formula, symmetry, functional, remark, mixing enthalpy with respect to R3m AgAlOSe and R3m AgGaOSe [meV per atom]
ordered AgAl0.75Ga0.25OSe, #160, PBE+D3(BJ), doubtful: the cell and its end members may not have kept one structure, 3.251